Calculated properties

tetragonal LaZn2Al6 (#123) | r2SCAN | bare Drude plasma energy 5.85 eV | smallest principal value of unscreened ħω_p 4.23 eV | position of the lowest plasmon resonance 14.12 eV | localised surface plasmon Q factor (−ε1/ε2) for 633 nm light 0.44 | solar-weighted absorptance of an optically thick sample 24 % | daylight transmission at 10 nm thickness 9 %
rhombohedral Pd4Al3Ge (#146) | r2SCAN | interband contribution to ε2 at 0.5 eV 15 | interband contribution to ε2 at 0.75 eV 11 | interband contribution to ε2 at 1 eV 24 | interband contribution to ε2 at 1.25 eV 26 | interband contribution to ε2 at 1.5 eV 26 | interband contribution to ε2 at 2 eV 29
ZrSe (P63/mmc) | r2SCAN | average QTAIM charge of Zr 1.44 e | average QTAIM charge of Se -1.44 e
orthorhombic TlSnPS4 (#33) | r²SCAN+rVV10 | formation energy per atom -0.48 eV per atom
trigonal Rh2PtGa3 (#164) | r2SCAN | net magnetization 0.051 T | spin polarisation at the Fermi level -31 %
triclinic C12H19BO3 (#2) | r²SCAN+rVV10 | effective mass of holes at 7° to the bc-plane normal 9.5 m_e | effective mass of holes at 14° to the ac-plane normal 20 m_e
SrLaFeRuO6 (Pc) | r²SCAN+U | minimum ruthenium–oxygen bond distance d_min 1.95 Å | minimum iron–oxygen bond distance d_min 1.98 Å | minimum lanthanum–oxygen bond distance d_min 2.43 Å | minimum strontium–oxygen bond distance d_min 2.50 Å
Ti7VN8 (Fm-3m) | r2SCAN | λ_dip (reflectance) 420 nm | reflectance at the local minimum of the reflection spectrum 16 %
orthorhombic Nb2Mn3Pd (#40) | r2SCAN | average QTAIM charge of Nb 0.71 e | average QTAIM charge of Mn -0.03 e | average QTAIM charge of Pd -1.33 e
monoclinic Cs2KBO3 (#5) | r2SCAN | minimum boron–oxygen bond distance d_min 1.39 Å | minimum potassium–oxygen bond distance d_min 2.61 Å | minimum cesium–oxygen bond distance d_min 2.88 Å
cubic La4RhAl12 (#229) | r2SCAN | average QTAIM charge of La 1.05 e | average QTAIM charge of Rh -2.99 e | average QTAIM charge of Al -0.10 e
monoclinic Pd5RhSe12 (#12) | r²SCAN+rVV10 | average Bader volume per Pd atom 15.5 Å³ | average Bader volume per Rh atom 15.3 Å³ | average Bader volume per Se atom 23.4 Å³
LaFeO2(O2) (P-1) | r²SCAN+U shifted to the HSE06 gap | photon energy hν at the 1 per micron onset of direct absorption 3.72 eV | calculated absorption edge offset above Eg 0.28 eV | photon energy hν at the 10 per micron onset of direct absorption 3.92 eV | absorption coefficient at 589 nm from direct transitions 0.00 per μm | theoretical maximum power conversion efficiency of a 0.5 μm thick solar cell from direct absorption 0.5 %
triclinic CrSi4P4 (#1) | r2SCAN | net magnetization 0.15 T | spin polarisation at the Fermi level -100 %
orthorhombic Pt3Zn2Al (#65) | r2SCAN | spectral reflectance R(λ) at 450 nm 44 % | spectral reflectance R(λ) at 550 nm 51 % | spectral reflectance R(λ) at 633 nm 59 % | spectral reflectance R(λ) at 650 nm 60 %
orthorhombic C12H12N2O7 (#18) | r²SCAN+rVV10 shifted to the HSE06 gap | a-axis refractive index at 589 nm 1.91 | refractive index along the b axis at 589 nm 1.90 | c-axis refractive index at 589 nm 1.55